When wurtzite MgTe (11-20) (6.9 Å film) is calculated with LDA, the electron affinity is 3.5 eV.
When In2SeS (space group R3m, No. 160) is calculated with PBE0@PBE, the computed widest gap near the Fermi level is 1.780 eV and the computed gap between filled and empty levels is 1.780 eV.
We ran RPBE+D3 on an atomically thin sheet of Sb2Se3 (space group Pnma, No. 62) (2 layers) and found that its electron affinity is 3.9 eV. Experimentally, Sb2Se3 (Pnma) has an electron affinity of 4.15 eV.
We ran PBEsol on hcp Cu (10-10) (8.7 Å film) and found that its density of states within about 0.2 eV of the Fermi level is 0.371 states/eV per atom.
When the (010) facet of platinum nickel silicide PtNiSi2 (space group Pmc2_1, No. 26) (5.9 Å film) is calculated with PBE, the density of states within about 0.2 eV of the Fermi level is 0.637 states/eV per atom.
When nitrogen at the carbon position in Nb2CAl (space group R-3m, No. 166) (1 in 7) is calculated with PBE, the substitution energy is -0.6 eV.
When a neutral germanium-on-silicon antisite defect (site 2 of 2) in Pt8GeSi3 (space group C2/m, No. 12) (24-atom cell, from the pure elements) is calculated with PET-OMat-S (machine-learned potential), the formation energy is 1.0 eV.
We ran PBEsol+D3(BJ) on an atomically thin sheet of γ-GaSe (2 layers) and found that its electron affinity is 3.8 eV. Experimentally, GaSe (phase not stated) has an electron affinity of 3.35 eV.
We ran PBEsol on MoTaCN (11-20) (space group P-6m2, No. 187) (5.8 Å film) and found that its work function is 3.9 eV.
We ran LDA on intermetallic TiNbW2Al12 (space group I4/mmm, No. 139) (remark: doubtful: it includes the strain energy of another functional's geometry) and found that its formation energy is -0.3 eV per atom.
When intermetallic TaW (110) (space group Cmme, No. 67) (7.9 Å film) is calculated with EAM (force field), the surface energy is 2.6 J/m².
When phosphorus at the oxygen position (next to 2 Hf) in barium hafnium titanium oxide Ba3HfTi2O9 (space group Cmm2, No. 35) (1 in 18) is calculated with PBEsol, the substitution energy is 8.0 eV.
When the (110) surface of MnFeNi2 (space group P4/mmm) (3.7 Å film) is calculated with PBEsol, the density of states within about 0.2 eV of the Fermi level is 0.979 states/eV per atom, the spin polarisation near the Fermi level is -53.86 % and the largest spin moment on one atom is 3.924 μB.
We ran PBEsol on indium at the platinum position (next to 2 S and 4 Se) in Pt2SSe3 (space group Pm, No. 6) (12.5% In) and found that its density of states within about 0.4 eV of the Fermi level is 0.248 states/eV per atom.
When a (0001) film of MgSnO3 (about 10 Å thick, with Zn for the outermost Mg) is calculated with HSEsol, the ionization potential is 8.2 eV.
We ran PBEsol on SiGe (space group Cmc2_1, No. 36) and found that its lattice constant a is 3.901 Å, its lattice constant b is 6.754 Å, its lattice constant c is 6.443 Å, its density is 3.941 g/cm³, its mean distance to the nearest neighbour is 2.393 Å and its mean distance from Ge to its 4 nearest neighbours is 2.398 Å.